formula & system & theory & remark & log10 of the defect diffusion coefficient in cm²/s for charge state +2 at 100 °C & log10 of the defect diffusion coefficient in cm²/s for charge state +2 at 200 °C & log10 of the defect diffusion coefficient in cm²/s for charge state +2 at 300 °C & log10 of the defect diffusion coefficient in cm²/s for charge state +2 at 400 °C \\
\hline
an O vacancy in amorphous InGaZnO4 of low density (4.75 g/cm³) & 168-atom sample no. 8 & DD-PBE0 + transition-state theory with r²SCAN prefactors & a learned potential made the glass; not checked against measurements; corrected for the glass's own relaxation; a lower path may be missing & -22.1 & -18.0 & -15.4 & -13.5 \\